Computed values

## Ta(HN(CH3)2)(N(CH3)2)3(NH) adsorbed on N-terminated ε-TaN(10-11)
rev-vdW-DF2 results
shortest adsorbate-to-substrate Ta–N bond distance: 2.09 Å
shortest adsorbate-surface Ta-Ta bond length: 3.11 Å
shortest adsorbate-to-substrate N–Ta bond distance: 2.15 Å
longest Ta–N bond in the adsorbed species: 2.51 Å
longest C–N bond in the adsorbed species: 1.49 Å